Computed values

Q: What does GGA-PBEsol give for Ba3GeAlSn2 (space group #44)?
A: The bulk modulus is 35 GPa.

Task: estimate the GGA-PBEsol result for BaMgBi2 (space group I4/mmm).
Answer: bulk modulus 34 GPa

Q: What does PET-OMat-S (machine-learned potential) give for RuCuP (space group #216)?
A: The bulk modulus is 191 GPa.

Q: What does vdW-DF-C09 give for LuAuO2 (space group #166)?
A: The bulk modulus is 132 GPa.

Task: estimate the SevenNet-l3i5 (machine-learned potential) result for Pb2Sn3O8 (space group C2/m).
Answer: bulk modulus 65 GPa

Q: What does r²SCAN give for MgBePb2P4 (space group I-4)?
A: The bulk modulus is 62 GPa.

Task: estimate the PET-OMat-S (machine-learned potential) result for CoAg6Al (space group #123) (remark: not the ground state).
Answer: bulk modulus 96 GPa

Q: What does GGA-PBEsol give for Mn2Ru4SiGe (space group #123) (keeping the Mn2Co4SiGe lattice)?
A: The bulk modulus is 490 GPa.

Task: estimate the GFN1-xTB (tight binding) result for In5P2As3 (space group #119).
Answer: bulk modulus 58 GPa

Task: estimate the SevenNet-l3i5 (machine-learned potential) result for Y3Mn2In3 (space group #189) (remark: doubtful: it relaxed to a cell whose proportions differ from the given one's by over 8%).
Answer: bulk modulus 55 GPa

Q: What does MACE-MPA-0 (machine-learned potential) give for FeRh4ZnSn2 (space group #123) (remark: not the ground state)?
A: The bulk modulus is 170 GPa.

Task: estimate the PET-OMat-S (machine-learned potential) result for Ti2MnRu3 (space group P4/mmm).
Answer: bulk modulus 192 GPa

Q: What does MACE-MPA-0 (machine-learned potential) give for Cs4RhO4 (space group C2/m)?
A: The bulk modulus is 18 GPa.

Task: estimate the MACE-MPA-0 (machine-learned potential) result for NiPt2AgAl4 (space group #47) (remark: doubtful: it relaxed to a cell whose proportions differ from the given one's by over 8%).
Answer: bulk modulus 159 GPa

Task: estimate the SevenNet-0 (machine-learned potential) result for Ru2CuAl4 (space group #166).
Answer: bulk modulus 152 GPa

Q: What does MACE-MPA-0 (machine-learned potential) give for Rb2SrSn2Se4 (space group C2/m)?
A: The bulk modulus is 17 GPa.

Q: What does GGA-PBEsol give for Ti4TaC5 (space group #87) (keeping the Zr4TaC5 lattice)?
A: The bulk modulus is 113 GPa.

Task: estimate the MACE-MPA-0 (machine-learned potential) result for CaAg6Pb2 (space group #123).
Answer: bulk modulus 46 GPa

Task: estimate the r2SCAN+rVV10 result for Fe3SnTe2 (space group #194).
Answer: bulk modulus 43 GPa

Q: What does PET-OMat-S (machine-learned potential) give for Zr2TiRh3 (space group #71)?
A: The bulk modulus is 165 GPa.

Q: What does GGA-PBEsol give for Hg2SeTe (space group #160)?
A: The bulk modulus is 46 GPa.

Task: estimate the GGA-PBEsol result for CdGeS2 (space group #123).
Answer: bulk modulus 79 GPa

Task: estimate the PET-MAD-S 1.6 (machine-learned potential) result for Pb4CdSe5 (space group #166).
Answer: bulk modulus 51 GPa

Q: What does PET-MAD-S 1.6 (machine-learned potential) give for Ba2Pt2Pd2P3 (space group I-4m2)?
A: The bulk modulus is 103 GPa.

Task: estimate the rVV10 result for WMo2SnSe8 (space group #156) (keeping the WMo2VSe8 lattice).
Answer: bulk modulus 66 GPa

Task: estimate the GGA-PBEsol result for HfSTe (space group #216).
Answer: bulk modulus 39 GPa

Task: estimate the PET-OMat-S (machine-learned potential) result for Ti4CrN5 (space group #166).
Answer: bulk modulus 256 GPa

Task: estimate the SevenNet-0 (machine-learned potential) result for Ti4NiRh (space group #123).
Answer: bulk modulus 172 GPa

Q: What does PET-MAD-S 1.6 (machine-learned potential) give for Al8PAs4Sb3 (space group R3m)?
A: The bulk modulus is 61 GPa.

Task: estimate the SOGGA result for Cd5HgSe4Te2 (space group #156).
Answer: bulk modulus 49 GPa

Task: estimate the SevenNet-l3i5 (machine-learned potential) result for FeIr3 (space group I4/mmm).
Answer: bulk modulus 309 GPa

Q: What does PET-OMAD-S (machine-learned potential) give for Y6As2Sb3Bi (space group #12)?
A: The bulk modulus is 65 GPa.